DFT results

## W6Mo2ReGa (P4/nmm)
r²SCAN results
formation energy: 0.00 eV/atom

## Cd₂Tl₂O₃ (C2/m)
r2SCAN+rVV10 results
formation energy: -0.85 eV/atom